Computed values

Formula & Space group & Case & Method & Remark & Result \\
\hline
trigonal In3Ga3As2Sb4 & P3m1, trigonal & neutral native In interstitial (In_i), 36-atom host supercell & HSE06 & - & calculated energy gap between occupied and unoccupied states 0.000 eV \\
trigonal InGa3P3Sb & P3m1, trigonal & Ge-on-Ga substitution (Ge_Ga) (next to 1 P and 3 Sb), 1/12 substitution & PBEsol & - & calculated energy gap between occupied and unoccupied states 0.000 eV \\
Ga3Al3N5P & Pm & neutral N vacancy (site 5 of 5), 24-atom cell & PBEsol & - & calculated energy gap between occupied and unoccupied states 0.000 eV \\
orthorhombic MgNiO2 & Pmmm, orthorhombic & Fe-on-Ni substitution (Fe_Ni), 1/8 substitution & HSE06 & - & calculated energy gap between occupied and unoccupied states 2.905 eV; net spin magnetic moment per cell 2 μ_B; highest spin moment of any atom 3.532 μ_B \\
triclinic CaMnP2O7 & P-1, triclinic & N-on-O substitution (N_O) (site 7 of 7), 1/28 substitution & HSE06 & - & calculated energy gap between occupied and unoccupied states 2.462 eV; net spin magnetic moment per cell 19 μ_B; highest spin moment of any atom 4.481 μ_B \\
trigonal Ga4Al2P3Sb3 & P3m1, trigonal & neutral Ga-on-Al antisite (Ga_Al) (next to 3 P and 1 Sb), 36-atom host supercell & HSE06 & - & calculated energy gap between occupied and unoccupied states 0.193 eV; calculated max. energy gap near EF 0.205 eV \\
HfTi2SnS8 & P2/m & neutral O interstitial, 24-atom cell & vdW-DF & - & calculated energy gap between occupied and unoccupied states 0.000 eV \\
monoclinic In4Ga3AlSb8 & Pm, monoclinic & neutral In-on-Ga antisite (In_Ga) (site 2 of 3), 32-atom host supercell & PBEsol & - & calculated energy gap between occupied and unoccupied states 0.000 eV \\
rhombohedral ordered In0.5Al0.5Se & R3m, rhombohedral & - & PBEsol & - & calculated energy gap between occupied and unoccupied states 0.000 eV \\
orthorhombic Ga4NP3 & Pmm2, orthorhombic & - & BEEF-vdW & - & calculated energy gap between occupied and unoccupied states 0.088 eV \\
In3Ga3PAs5 & Pm & Zn substituting for In (next to 2 As and 2 P), 1 in 6 & PBEsol & - & calculated energy gap between occupied and unoccupied states 0.000 eV \\
MgRhF6 & R-3 & Bi substituting for Rh, 1 in 4 & HSEsol & doubtful & calculated energy gap between occupied and unoccupied states 1.329 eV; net spin magnetic moment per cell 2.001 μ_B \\
cubic MgZr3O & Pm-3m, cubic & neutral Zr-on-Mg antisite (Zr_Mg), 35-atom host supercell & r2SCAN & - & calculated energy gap between occupied and unoccupied states 0.000 eV \\
monoclinic InGa3As2Sb2 & Cm, monoclinic & - & SCAN & doubtful: the k-points may have missed a band edge, or a crossing of bands & calculated energy gap between occupied and unoccupied states 0.056 eV \\
orthorhombic Cs2GeAs2 & Ibam, orthorhombic & Ba-on-Cs substitution (Ba_Cs), with 12.5% barium & rSCAN & - & calculated energy gap between occupied and unoccupied states 0.102 eV \\
monoclinic ordered Ge0.875Si0.125 & Pm, monoclinic & P-on-Ge substitution (P_Ge) (site 7 of 7), 1/28 substitution & rev-vdW-DF2 & - & calculated energy gap between occupied and unoccupied states 0.000 eV \\
rhombohedral CsClF6 & R-3, rhombohedral & neutral H interstitial defect (H_i), 24-atom host supercell & PBEsol+D3 & - & calculated energy gap between occupied and unoccupied states 0.911 eV \\
TaP & I41md & Bi substituting for P, 1 in 18 & HSE06 & - & calculated energy gap between occupied and unoccupied states 0.000 eV \\
Cu2CdSnS4 & Pmn21 & - & HSE06 & - & calculated energy gap between occupied and unoccupied states 1.277 eV \\
Ba2YB2O6Cl & P21/m & neutral B vacancy (site 1 of 2), 48-atom cell & GW (G0W0 from HSE06) & - & calculated energy gap between occupied and unoccupied states 3.621 eV \\
Ti6Al2O & Fm-3m & W substituting for Ti, 1 in 24 & HSE06 & - & calculated energy gap between occupied and unoccupied states 0.000 eV \\
monoclinic BaScAuS3 & P21/m, monoclinic & - & rev-vdW-DF2 & - & calculated energy gap between occupied and unoccupied states 0.029 eV \\
GdTaO4 & P2/c & Co substituting for Ta, 1 in 4 & DD-r2SCANH & - & calculated energy gap between occupied and unoccupied states 2.576 eV; net spin magnetic moment per cell 30 μ_B; highest spin moment of any atom 6.951 μ_B \\
tetragonal Mg4Zn3O7 & I4/mmm, tetragonal & Ag-on-Zn substitution (Ag_Zn) (site 2 of 2), with 16.7% silver & LDA & - & calculated energy gap between occupied and unoccupied states 0.000 eV \\
Zn2SiO4 phase II & - & Rh-on-Si substitution (Rh_Si), 1/6 substitution & r2SCAN-L & - & calculated energy gap between occupied and unoccupied states 0.803 eV \\
orthorhombic SnGeSi10 & Pmm2, orthorhombic & Bi-on-Sn substitution (Bi_Sn), 1/4 substitution & PBEsol & - & calculated energy gap between occupied and unoccupied states 0.000 eV \\
In3Al3NP5 & P3m1 & Fe substituting for Al (site 1 of 3), 1 in 9 & HSE06 & - & calculated energy gap between occupied and unoccupied states 0.107 eV; net spin magnetic moment per cell 5 μ_B; highest spin moment of any atom 3.771 μ_B \\
triclinic CsPH & P1, triclinic & neutral H-site vacancy (V_H) (3-fold site), 36-atom host supercell & vdW-DF-cx & - & calculated energy gap between occupied and unoccupied states 0.633 eV \\
cubic PdSe2 & - & Ca-on-Pd substitution (Ca_Pd), 1/8 substitution & HSE06 & - & calculated energy gap between occupied and unoccupied states 0.000 eV \\
chalcopyrite ZnSnP2 & I-42d & As substituting for Zn, 1 in 8 & HSE06 & - & calculated energy gap between occupied and unoccupied states 0.000 eV \\
orthorhombic ordered In0.5Ga0.5As & C222, orthorhombic & neutral In-on-As antisite (In_As) (site 2 of 2), 24-atom host supercell & N12 & - & calculated energy gap between occupied and unoccupied states 0.000 eV \\
In5Ga3As8 & R3 & Al substituting for Ga, 1 in 6 & HSE06 & - & calculated energy gap between occupied and unoccupied states 0.051 eV \\